DFT results

Task: estimate the DFT-PBEsol result for MgGeN2 [R-3m] (-1.5% biaxial strain in the (0001) plane).
Answer: direction-averaged hole mass mh (harmonic mean) 0.672 mₑ, polycrystalline shear modulus in the Voigt-Reuss-Hill approximation 167.6 GPa, aggregate Young's modulus Y (VRH) 401.6 GPa, c11 511.9 GPa and c12 133.6 GPa

Q: What does DFT-PBEsol give for cubic strontium difluoride?
A: The isotropic Poisson ratio (VRH) is 0.298, the polycrystalline longitudinal sound velocity is 5.244 km s⁻¹, the transverse sound velocity vt of the polycrystalline aggregate is 2.814 km s⁻¹ and the Debye temperature from elastic wave velocities is 371.4 K.
Experiment gives it a Poisson's ratio of 0.287 (300 K, Hill average of single-crystal elastic constants), a longitudinal speed of sound of 5.248 km/s (fluorite, 295 K, Hill average of single-crystal constants, ultrasonic pulse), a transverse speed of sound of 2.844 km/s (fluorite, 300 K, Hill average of single-crystal constants, ultrasonic pulse) and a Debye temperature of 382 K (fluorite, low-temperature limit).

Task: estimate the rVV10 result for Zn2SrAs2 [P-3m1] (lattice fixed to that of SrZn2P2).
Answer: theoretical Eg (direct) 0.479 eV

Q: What does DFT-PBE give for rock-salt silver(I) chloride [Fm-3m]?
A: The B0 is 45 GPa.
In experiments on it, the bulk modulus is 43.4 GPa (295 K, calculated from measured elastic constants).